Simulation summary

Crystal  Space group  Case  Functional  Result
BaPd$_{2}$S$_{4}$  P2$_{1}$/m, #11  +1.6% biaxial strain in the (001) plane, other dimensions held  r2SCAN  average distance from each atom to its closest neighbor 2.397 Å; shortest Pd–X distance (X in the first shell) 2.344 Å; distance from palladium to the furthest atom in its first coordination sphere 2.359 Å
Y$_{5}$Cu$_{4}$Al  P4/mmm, #123  on the lattice of Sc5Cu4Al  r2SCAN  average distance from each atom to its closest neighbor 2.815 Å; average first-shell bond length around the Y site 2.914 Å